First-principles data

antipolar orthorhombic (Pbca) ZrO2 with Mn on 6.25% of the cation sites and compensating vacancies on 3.12% of the O sites, stress-free, one quasi-random Zr30Mn2O62 cell | r2SCAN+rVV10 | mean atomic charge of Mn from Bader analysis 1.51 e | mean atomic charge of Zr from Bader analysis 2.68 e | mean atomic charge of O from Bader analysis -1.35 e
polar orthorhombic (Pca21) ZrO2 with Mn on 9.38% of the cation sites and compensating vacancies on 4.69% of the O sites, fully relaxed, single Zr29Mn3O61 SQS | r2SCAN+rVV10 (remark: a more distorted form of the stress-free polar phase is lower) | mean atomic charge of Mn from Bader analysis 1.51 e | mean atomic charge of Zr from Bader analysis 2.68 e | mean atomic charge of O from Bader analysis -1.35 e